DFT results

DFT-r2SCAN run on Ta₂NbC₃ (space group Cmmm) finished: mean atomic volume = 11 Å^3/atom
MACE-MPA-0 (machine-learned potential) run on Hf₂Nb₂WC₅ (space group R3m), at 1.5 GPa finished: mean atomic volume = 12 Å^3/atom